Simulation summary

ilmenite-type magnesium titanate
functional: derived from the RPA on formation and cohesion (on r2SCAN's orbitals)
RPA-calculated energy of formation per atom of oxygen: -5.32 eV

Sr2Nb5O9 (P4/mmm)
functional: derived from the RPA on formation and cohesion (on r2SCAN's orbitals)
RPA-calculated energy of formation per atom of oxygen: -4.84 eV

delafossite PdRhO2
functional: derived from the RPA on formation and cohesion (on r2SCAN's orbitals)
RPA-calculated energy of formation per atom of oxygen: -1.34 eV

Al2SnO5 (Cmcm)
functional: derived from the RPA on formation and cohesion (on r2SCAN's orbitals)
RPA-calculated energy of formation per atom of oxygen: -4.43 eV

HfZr3O8 (I-42m, No. 121)
functional: derived from the RPA on formation and cohesion (on r2SCAN's orbitals)
RPA-calculated energy of formation per atom of oxygen: -5.53 eV

Ba3Zr2O7 (I4/mmm)
functional: derived from the RPA on formation and cohesion (on r2SCAN's orbitals)
RPA-calculated energy of formation per atom of oxygen: -5.97 eV

ilmenite-type cadmium metastannate
functional: derived from the RPA on formation and cohesion (on r2SCAN's orbitals)
RPA-calculated energy of formation per atom of oxygen: -2.84 eV

Hf3SiO8 (I-42m, No. 121)
functional: derived from the RPA on formation and cohesion (on r2SCAN's orbitals)
RPA-calculated energy of formation per atom of oxygen: -5.34 eV

ilmenite-type MgGeO3 (R-3)
functional: derived from the RPA on formation and cohesion (on r2SCAN's orbitals)
RPA-calculated energy of formation per atom of oxygen: -4.03 eV

SrCa3Hf4O12 (Pm, No. 6)
functional: derived from the RPA on formation and cohesion (on r2SCAN's orbitals)
RPA-calculated energy of formation per atom of oxygen: -6.08 eV

scheelite-type calcium molybdate
functional: derived from the RPA on formation and cohesion (on r2SCAN's orbitals)
RPA-calculated energy of formation per atom of oxygen: -3.94 eV

tetragonal rutile tin dioxide
functional: derived from the RPA on formation and cohesion (on r2SCAN's orbitals)
RPA-calculated energy of formation per atom of oxygen: -2.93 eV

3R-copper aluminum oxide
functional: derived from the RPA on formation and cohesion (on r2SCAN's orbitals)
RPA-calculated energy of formation per atom of oxygen: -4.75 eV

CaLaMgTaO6 (Pc, No. 7)
functional: derived from the RPA on formation and cohesion (on r2SCAN's orbitals)
RPA-calculated energy of formation per atom of oxygen: -5.63 eV